the sodium lithium germanide NaLiGe<sub>2</sub> [C2/c, no. 15] was studied in GGA-PBE, where its mean distance from the Ge site to its first shell of neighbours equals 2.279 Å.

Within GGA-PBEsol, the tantalum niobium germanide TaNbGe<sub>4</sub> [P2, no. 3] is found to have a mean distance from the Ge site to its first shell of neighbours of 2.917 Å.